Simulation summary

RuFe3Be4Si4 in Imm2, orthorhombic was studied in PBEsol (remark: doubtful: it relaxed to a cell whose proportions differ from the given one's by over 8%), where its excess enthalpy over a mechanical mixture of I4mm BeRuSi and I4mm BeFeSi equals 19.73 meV atom⁻¹.